{"compound": "Gd/Ta co-substituted anatase TiO2 with 1 Gd and 1 Ta on the Ti sublattice per 16 f.u.", "system": "lowest-energy configuration found, zero stress, space group P1", "method": "DD-PBE0 on r2SCAN+rVV10 geometries", "remark": "not checked against measurements; 4f levels left out", "computed band gap [eV]": 3.60}
{"compound": "Au adatom on bare MgO(100)", "method": "PBEsol", "remark": "the same calculation in r2SCAN+rVV10 missed its lab check on metal adatoms", "adsorption energy from the free atom (negative if bound) [eV]": -1.176}
{"compound": "CH3NC(CH3)N adsorbed on the (100) facet of NiAl with Al as the terminating layer", "method": "r2SCAN+rVV10//rev-vdW-DF2", "remark": "the same calculation in rev-vdW-DF2 missed its lab check", "formation energy (against CH4(g), NH3(g) and H2(g)) [eV]": 1.27}
{"compound": "O on N's site with added H near the interface of pseudomorphic Al0.25Ga0.75N on GaN(0001)", "system": "depth 4.2 Å in the GaN, Ga-polar (0001) face against Al0.25Ga0.75N, interface 1", "method": "HSE06", "remark": "one site in one model; one charge is only metastable; the passivant doesn't stay bonded at the defect; this method missed its lab check", "transition level above valence band of GaN (+2/+1) [eV]": 3.29}